Calculated properties

Ga3Rh4Mg2 in C2/m, monoclinic
functional: r2SCAN
bare Drude plasma energy: 4.63 eV
minimum principal-axis bare plasma energy ħω_p,min: 2.63 eV
lowest plasmon excitation energy: 18.13 eV
fraction of incident sunlight absorbed by an opaque specimen: 44 %
daylight transmission at 10 nm thickness: 26 %
hyperbolic bandwidth: 0.00 eV

Tl3Br2Cl in Immm, orthorhombic
functional: r2SCAN+rVV10
Cl NQCC (absolute value): 0.848 MHz
position of the highest-frequency peak in the chlorine NQR spectrum: 0.441 MHz

Ba2PdIn3 in Cm
functional: r2SCAN
theoretical band gap: 0.00 eV

lithium magnesium alanate in P2_1/c, monoclinic
functional: r2SCAN with spin–orbit coupling
VB spin splitting: 0.00 meV
valence-band spin-splitting coefficient α: 0.00 eV Å
conduction-electron spin splitting: 0.00 meV
conduction-band spin-splitting coefficient α: 0.00 eV Å